Simulation summary

| Formula | Symmetry | System | Functional | Remark | Total energy with respect to the Cm configuration with 48% unlike-atom pairs [meV per atom] |
|---|---|---|---|---|---|
| In2TeSe | Cm | Cm order with 41% unlike pairs | DFT (LDA) | doubtful: it includes the strain energy of another functional's geometry | -0.201 |
| Ga4Al3As7 | Cm | Cm order with 52% unlike pairs | DFT-PBE | - | 0.214 |